crystal & space group & system & method & remark & result \\
\hline
silicon (100) surface, initially bare with p(2×2) buckled dimers, with 1.7 × 10¹⁴ I atoms/cm² adsorbed & - & removal of one surface atom as SiI(g), 1.18 nm² cell & rev-vdW-DF2//r2SCAN+rVV10 & not checked against measurements; an upper bound & energy cost of removal at the easiest site found, with any ligands abstracted from the surface 5.35 eV \\
reaction Ti(N(CH3)2)3Cp(g) + 1/2 Si2Cl6(g) → TiSi(s) + 4 C2H4(g) + 3 HCN(g) + 1/2 H2(g) + 3 HCl(g) & - & - & rev-vdW-DF2 & this method missed its lab check, putting depositions too far uphill & E_elec(products) − E_elec(reactants) 10.30 eV; free energy change of the reaction at 200 °C, 1 bar of each gas 2.85 eV; free energy change of the reaction at 300 °C, 1 bar of each gas 1.49 eV; free energy change of the reaction at 400 °C, 1 bar of each gas 0.14 eV \\
monoclinic ZrO2 & P21/c & Cr on Zr's site, charge +2, atom: O with 1 Cr at 1.74 Å and 3 Zr at 2.39 to 2.86 Å, 1.7 Å from the defect & HSE06 ΔSCF on r2SCAN geometries & such values missed their lab check; metastable, as the same atoms form a lower defect; the ground state's spin is unsure & O 1s core-level shift relative to the same site in the perfect crystal 0.89 eV; ΔE_B(O 1s) relative to the perfect-crystal O site average 1.14 eV \\
gaseous Si(GeH3)(NMe2)3 & - & name: tris(dimethylamino)(germyl)silane & G0W0@ωB97X-D3(BJ)//ωB97X-D3(BJ) & - & negative of the energy of occupied level 7 relative to vacuum, counted from the highest, degenerate levels grouped 13.8 eV; negative of the energy of occupied level 8 relative to vacuum, counted from the highest, degenerate levels grouped 15.1 eV; negative of the energy of occupied level 9 relative to vacuum, counted from the highest, degenerate levels grouped 15.5 eV; negative of the energy of occupied level 10 relative to vacuum, counted from the highest, degenerate levels grouped 16.2 eV; negative of the energy of occupied level 11 relative to vacuum, counted from the highest, degenerate levels grouped 17.0 eV; negative of the energy of occupied level 12 relative to vacuum, counted from the highest, degenerate levels grouped 18.1 eV \\
γ-InSe (R3m) with 2 % of the Se atoms substituted by As, i.e. 3.4×10²⁰ As per cm³ & - & bulk layered crystal, periodic array of neutral dopants, site beside 3 In (in its layer's lower half, along z), at the undoped r2SCAN+rVV10 lattice, site symmetry 3m, no spin-orbit coupling & LAK on r2SCAN+rVV10 geometries & not checked against measurements; another form is close in energy, and other methods may prefer it & doping-induced shift of the lowest sublevel of the split valence band edge -0.483 eV; weight of the lowest split VBM level in the spectral function 10 %; E_v(doped) − E_v(undoped) for the second-lowest sublevel of the split edge 0.104 eV; second-lowest-sublevel spectral weight of the split valence band edge E_v 90 % \\
F-43m GaSb containing 5.5×10²⁰ cm⁻³ of Y_Ga defects (3.12% of Ga sites) & - & periodic array of neutral dopants, at the undoped r2SCAN+rVV10 lattice, site symmetry 3m & r2SCAN & not checked against measurements; another form is close in energy, and other methods may prefer it & mean radius R_1 of the first coordination shell of Y 3.180 Å; shortest distance from Y to an atom in its first coordination shell 2.939 Å; longest bond length around Y 4.493 Å; magnitude of the Y off-centring from the lattice site 2.26 Å; mean NN distance d_NN of the replaced atom (undoped host) 2.643 Å; theoretical lattice-strain contribution to the doping-induced band gap change -0.037 eV \\
bilayer of H-WSeTe (Se-W-Te from the bottom) on H-WSeTe (Te-W-Se from the bottom) sliding from AbA BcB to AbA CaC stacking & - & sites lettered from the bottom, anions in capitals & LDA & the same calculation in r2SCAN+rVV10 missed its lab check & shear domain wall width (Frenkel-Kontorova model) 3.56 nm \\
clean (001) face of HfO₂ in the monoclinic phase & - & surface Hf atom (bonded to 4 O, and to F of the adsorbate; 0.6 Å below the adsorbate-free surface's top heavy atom) beside reacted MoF6 (split into F4Mo (on Hf and O) and 2 × F (on Hf)), coverage 0.95 per nm² & r2SCAN ΔSCF on r2SCAN+rVV10 geometries & its lab check passed, but had no case like this; the surface is metastable, as it has a lower form; its calibration, in a metal, may not carry over; other products may be lower; less sure for a transition metal in a compound & Hf 4f7/2 BE (vs. E_vac of the adsorbate-free surface, one-point calibration to experiment) 22.21 eV \\
dissociation of adsorbed CH₃C(O)₂CHC(CH₃)O into adsorbed CH₃C(O)₂CHC(CH₂)O and H on Ir(100) & - & - & RPBE//rev-vdW-DF2 & - & energy barrier for the surface reaction from the adsorbed initial state 0.44 eV \\
ZrO₂ in the antipolar Pbca structure, dual-substituted on the cation sublattice with 6.25% Zn and 6.25% Mo & - & stress-free, one quasi-random Zr28Zn2Mo2O64 cell & PBEsol & not checked against measurements & energy difference from the polar Pca2_1 phase, E − E(Pca2_1) -1.9 meV per formula unit \\
amorphous In-Ga-Zn-O (In:Ga:Zn = 4:1:1) & - & O atom (of a hydroxyl; neighbours In at 2.28 Å (which has 6 O), In at 2.41 Å (6 O), In at 2.48 Å (6 O); H at 0.965 Å; 0.97 Å from the defect) at interstitial H (charge +1; as a hydroxyl; nearest metals In at 2.7 Å, Zn at 2.7 Å, Zn at 2.8 Å, In at 2.8 Å and In at 2.9 Å) & r2SCAN with half a core hole & such values missed their lab check; a learned potential made the glass & defect-induced shift of the same atom's O K-edge onset 2.27 eV; O K-edge XANES centroid shift (same atom, with defect minus without) 1.56 eV \\
β-Ga₂O₃ & C2/m, no. 12 & iron-nitrogen pair (Fe_Ga–N_O), charge +1, spin 5/2, on the Ga site with 6 O at a mean 2.00 Å and the O site with 3 Ga at a mean 1.87 Å, about Cs symmetry, nucleus: O with 3 Ga at 1.87 to 2.09 Å and 1 Fe at 2.01 Å, 2.01 Å from the atom with the most spin & HSE06 & - & ¹⁷O HFC principal value A_ii (lowest in magnitude) -7.29 MHz; oxygen-17 hyperfine interaction tensor eigenvalue with the middle absolute value -7.63 MHz; oxygen-17 hyperfine interaction tensor eigenvalue farthest from zero -17.1 MHz; core-polarization contribution to the ¹⁷O isotropic hyperfine coupling constant 2.79 MHz \\
P42/nmc tetragonal HfO₂, Al on 12.5% of cation sites, compensating O vacancies on 3.12% of O sites & - & clamped to the polar phase's (111) plane at -2% biaxial strain, in its own lowest orientation, one quasi-random Hf28Al4O62 cell & HSE06 on r2SCAN+rVV10 geometries & the same calculation in r2SCAN+rVV10 missed its lab check; a more distorted form of the stress-free polar phase is lower; the tetragonal cell is distorted, and is tetragonal only on average & relative energy with respect to the ferroelectric Pca2_1 film -84.1 meV per formula unit \\
amorphous In-Ga-Zn oxide (In:Ga:Zn = 1:4:1) & - & O atom (bonded to 3 Ga; 2.53 Å from the defect) at an O vacancy holding two H (charge +2; as one H on metal and a hydroxyl; the missing O was bonded to 2 Ga and 1 Zn; nearest metals Ga at 1.9 Å, Ga at 2.2 Å, Zn at 2.6 Å, Ga at 3.0 Å and Ga at 3.6 Å) & HSE06 on r2SCAN geometries & such values missed their lab check; a learned potential made the glass & C_Q(¹⁷O) 6.22 MHz \\
amorphous In-Ga-Zn-O (In:Ga:Zn = 3:1:2) & - & O atom (neighbours Ga at 1.95 Å (which has 5 O), Zn at 1.97 Å (4 O), In at 2.17 Å (6 O), In at 2.43 Å (6 O)), defect-free, quenched sample 2, 1 eV broadening, energy scale calibrated to ZnO's measured peak & LAK with a full core hole on r2SCAN geometries & such values missed their lab check; a learned potential made the glass & X-ray absorption peak energy E_p (O K edge, 5th of 5 peaks) 544.5 eV \\
dimer-reconstructed Si₀.₅Ge₀.₅(100) bearing OH on Si and H on Ge in all dimers, in an alternating left-right pattern along the row & - & surface Si atom (bonded to O, Si and Ge, and to C of the adsorbate; 1.5 Å below the adsorbate-free surface's top heavy atom) beside reacted CO (inserted into a surface Ge-Si bond), coverage 0.82 per nm² & PBEsol ΔSCF on r2SCAN+rVV10 geometries & one random arrangement of the alloy; other products may be lower & Si 2p3/2 BE (vs. E_vac of the adsorbate-free surface, one-point calibration to experiment) 104.50 eV; Si 2p3/2 core-level shift with respect to the substrate line 0.73 eV \\
corundum (Al₂O₃) & - & nitrogen substitutional on oxygen (N_O), net spin 0 μB at charge +3 and 1 μB at charge +2 & HISS & it has rearranged away from the named sites; a lower electronic state was found; such values missed their lab check & energy released on relaxing charge state +3 from the equilibrium geometry of charge state +2 to its own 2.98 eV; Huang–Rhys factor for lattice relaxation after the charge-state change +2 → +3, evaluated in charge state +3 32; ħω_eff, charge state q = +3, along the +3/+2 configuration coordinate 92 meV; energy released on relaxing charge state +2 from the equilibrium geometry of charge state +3 to its own 5.74 eV; Huang–Rhys factor for lattice relaxation after the charge-state change +3 → +2, evaluated in charge state +2 110; ħω_eff, charge state q = +2, along the +3/+2 configuration coordinate 53 meV \\
monoclinic HfO₂, space group P21/c, with Y on 9.38% and V on 9.38% of cation sites & - & stress-free, one quasi-random Hf26Y3V3O64 cell & PBEsol & not checked against measurements & average ion-clamped dielectric constant ε_∞ 5.32 \\
product complex of the gas-phase ligand exchange Ni(Me-amd)2 + SiH2Cl2 → Ni(Me-amd)Cl + SiH2ClN(C(CH3)(NCH3))(CH3) & - & singlet; Me-amd: N,N'-dimethylacetamidinate & r2SCAN-D4//ωB97X-D3(BJ) & not checked against measurements; spin-contaminated & H_rel (298 K, separated reactants as zero) -93.7 kJ mol⁻¹ \\
HfO₂/SiO₂ on Si₀.₅Ge₀.₅(001) pseudomorphically strained to Si & - & model's 22 O atoms bonded to two Si in the amorphous SiO2 on the channel's lower face in a stack & PBEsol on HSE06 geometries & atoms' shifts narrowly missed their lab check; one small model of the interface; the alloy is an ordered stand-in; includes this model's interface dipole & average initial-state O 1s core-level shift relative to the mean binding energy inside the amorphous SiO₂ on the top surface of the channel 0.03 eV; minimum initial-state O 1s core-level shift relative to the mean binding energy inside the amorphous SiO₂ on the top surface of the channel -0.61 eV; highest O 1s binding energy shift neglecting final-state effects, measured from the average line inside the amorphous SiO₂ atop the channel 0.70 eV \\
C_Hf point defect close to the interface of amorphous HfO₂ on amorphous SiO₂ & - & 0.1 Å into the amorphous SiO2 from interface 2, at a site bonded to 7 O & r2SCAN & one site in one model; includes a wider rearrangement of the stack; not converged with the cell's size; the same calculation in HSE06 missed its lab check & 0/-2 CTL referenced to the VBM of amorphous HfO₂ 2.91 eV; -2/-4 CTL referenced to the VBM of amorphous HfO₂ 3.86 eV \\
reaction Ni(tmeda)Cl2* → Ni(CH3N(CH2)CH2CH2N(CH3)CH3)Cl2* + H* on Al/Ni-terminated NiAl(110) precovered with 3.0 CH3CH(CH2)CH3 per nm² & - & 1.64 nm² cell, tmeda: tetramethylethylenediamine & rev-vdW-DF2 & the barrier may be far too high, as the path may not begin at the reactant's lowest pose; the barrier may be too low, as DFT didn't follow the whole path & transition-state C–H bond length for the bond being broken 1.60 Å; imaginary frequency of the transition state (magnitude, rigid slab) 1027 1/cm; net Bader charge of the adsorbate at the transition state -0.92 e; ZPE correction to the forward barrier -0.17 eV \\
amorphous GaZnO_x (Ga/Zn = 2/1) & - & O atom (of those within 4 Å) whose 1s level changes most at an O vacancy (charge 0) & HSE06 on r2SCAN geometries & such values missed their lab check; a learned potential made the glass; some sites include a lasting rearrangement of the glass & ¹⁷O NMR quadrupolar coupling magnitude abs(C_Q), averaged over the 3 sites with 1 O–Ga and 3 O–Zn bonds each 3.57 MHz \\
TaCl₅ adsorption on clean Ia-3 In₂O₃(111) & - & coverage 0.56 per nm², intact & r2SCAN+rVV10 & not checked against measurements; partly dissociated, with a bond stretched by over 18%; at best metastable, as a reacted form is lower in r2SCAN+rVV10 & E_slab+ads − E_slab − E_ads,free -3.07 eV \\